Simulation summary

According to r2SCAN, MoWCu2Sr4O12 (space group P4/m, #83) has a V/N of 12.4 Å³ per atom.
At the r2SCAN+rVV10 shifted to the HSE06 gap level, C12H20N4O12P4 (space group P-1, #2) shows a real part of the refractive index at 589 nm with the electric field 43° off the b axis of 1.53, a n (λ = 589 nm, E at 29° to a) of 1.71 and a refractive index n for 589 nm light polarised at 31° to the c axis of 1.74.
At the r2SCAN shifted to the HSE06 gap level, Ra2YO3Cl (space group P4/nmm) shows a long-wavelength limit of the optical refractive index n∞ of 1.89, an optical permittivity ε_opt of 3.58, an index of refraction n for 589 nm light of 1.92, a double refraction at long wavelengths of 0.022, a birefringence at a wavelength of 589 nm of 0.023 and an Abbe number Vd of 40.
At the r2SCAN level, YCoAs2 (yttrium cobalt arsenide) (space group P4/nmm, #129) shows a worst-axis ρ0λ of 46.3 ×10⁻¹⁶ Ω m².
According to r2SCAN, the Zr-Ir-Au compound Zr2Ir2Au (space group P4/mbm, #127) has a reflectivity for light of wavelength 450 nm of 46 %, a reflectivity for light of wavelength 550 nm of 53 %, a reflectivity for light of wavelength 633 nm of 51 % and a reflectivity for light of wavelength 650 nm of 51 %.
At the r2SCAN level, HgZnCr2O8 (mercury zinc chromium oxide) (space group P-3m1, #164) shows a conduction-band density-of-states effective mass of 7.1 m0, a NC (300 K) of 4.7e+20 per cm³, an energy separation to the next conduction band of 0.57 eV, a hole mass of 2.3 m0, a valence band DOS mass of 3.8 m0 and a VB effective density of states at room temperature of 1.9e+20 per cm³.
At the r2SCAN level, ZrNi5Si2 (zirconium nickel silicide) (space group Immm, #71) shows a K0 of 195 GPa.
According to r2SCAN+rVV10, C11H13BrN2O2 (space group P2_1, #4) has a ⟨V_Bader⟩(C) of 9.5 Å³, a ⟨V_Bader⟩(H) of 4.9 Å³, a ⟨V_Bader⟩(O) of 18.1 Å³, a ⟨V_Bader⟩(N) of 13.2 Å³ and a ⟨V_Bader⟩(Br) of 43.2 Å³.
At the r2SCAN+U level, CaFeF6 (calcium iron fluoride) (space group P-1, #2) shows an effective mass of holes at an angle of 5° to [11−1] of 2.5 m0, an effective mass of holes at an angle of 8° to [1−1−1] of 5.3 m0 and an effective mass of holes at an angle of 16° to [1−11] of 34 m0.
At the r2SCAN level, Sr3Pd2Ge4 (space group C2/m) shows a second-order elastic constant C46 of -1.7 GPa.
At the r2SCAN+rVV10 level, Na3LiHf2Te6 (space group C2/m) shows a formation energy of -1.09 eV/atom.
According to r2SCAN, HoCr2Si2 (holmium chromium silicide) (space group I4/mmm, #139) has a worst-axis ρ0λ of 26.0 ×10⁻¹⁶ Ω m².
At the r2SCAN level, the Pt-Ga compound Pt8Ga (space group I4/mmm, #139) shows a Fermi-level density of states g(EF) in the presence of SOC of 0.98 per eV per atom.
According to r2SCAN, the Ir-Pt-Cu-Ga compound IrPtCuGa (space group F-43m, #216) has an interband imaginary permittivity ε″ at 0.5 eV of 15, an interband imaginary permittivity ε″ at 0.75 eV of 19, an interband imaginary permittivity ε″ at 1 eV of 25, an interband imaginary permittivity ε″ at 1.25 eV of 26, an interband imaginary permittivity ε″ at 1.5 eV of 26 and an interband imaginary permittivity ε″ at 2 eV of 18.
At the r2SCAN level, the Co-Ni-Rh compound CoNi6Rh (space group P4/mmm, #123) shows a ⟨V_Bader⟩(Co) of 10.4 Å³, a ⟨V_Bader⟩(Ni) of 10.6 Å³ and a ⟨V_Bader⟩(Rh) of 14.4 Å³.
According to r2SCAN, Ti3NbZn2 (space group Cmmm) has an electronic density of states at the Fermi level N(EF) of 0.95 per eV per atom.
At the r2SCAN level, FeCo2InC (space group P4/mmm) shows a magnetisation μ0M of 0.84 T and a spin polarization ratio at the Fermi level of -36 %.
At the r2SCAN level, the Ba-Ca-Mg compound Ba2CaMg (space group P4mm, #99) shows an interband imaginary permittivity ε″ at 3 eV of 4.3 and an interband imaginary permittivity ε″ at 5 eV of 2.2.
According to r2SCAN, the Pd-Pt-Au compound Pd2PtAu2 (space group C2/m, #12) has a formation energy of 0.01 eV/atom.
At the HSE06 level, BaAuUTe3 (barium gold uranium telluride) (space group Cmcm, #63) shows a computed band-gap energy of 0.48 eV.
According to r2SCAN, ZnH4C4O4 (zinc succinate) (space group C2/c, #15) has an effective hole mass parallel to a of 9.7 m0, a b-axis hole effective mass of 14 m0 and an effective mass of holes along c* of 34 m0.
At the r2SCAN level, CsCrOsO6 (space group P312) shows an effective hole mass parallel to the ab plane of 2.1 m0.
According to r2SCAN+rVV10, Zn3PAt3 (space group Pm, #6) has a zinc 3d occupation number per atom of 10, a zinc 3d band centre (filled states only, valence band top at zero) of -6.71 eV, a phosphorus 3p occupation number per atom of 4.6, a phosphorus 3p band centre (filled states only, valence band top at zero) of -2.16 eV, an astatine 6p occupation number per atom of 5.5 and an astatine 6p band centre (filled states only, valence band top at zero) of -2.25 eV.
According to r2SCAN, the Au-Zn compound Au5Zn3 (space group Cmmm, #65) has a mean Bader effective charge QB of Au of -0.39 e and a mean Bader effective charge QB of Zn of 0.66 e.